DFT results

Crystal	Case	Functional	Effective coordination number of Si	Mean bond length of Si [Å]	Effective coordination number of Hf	Mean bond length of Hf [Å]	Effective coordination number of Ti	Mean bond length of Ti [Å]
Si-Ti co-doped Pbcn HfO2 (3.12 cat.% Si, 3.12 cat.% Ti)	fully relaxed, single Hf30SiTiO64 SQS	r2SCAN+rVV10	5.8	1.833	5.8	2.079	5.7	1.966